Calculated properties

## gas-phase dissociative electron attachment e⁻ + BMe2(SMe) → BMe(SMe) + CH3⁻
r²SCAN-D4//ωB97X-D3(BJ) results
remark: not checked against measurements
reaction threshold energy from thermochemistry at 0 K: 4.09 eV

## an isolated pair of neutral Be and Ba atoms, lowest electronic state found, spin-unrestricted
scalar-relativistic PBE0 results
remark: unlike r2SCAN's
N↑ − N↓ at 0.2 Å separation: 2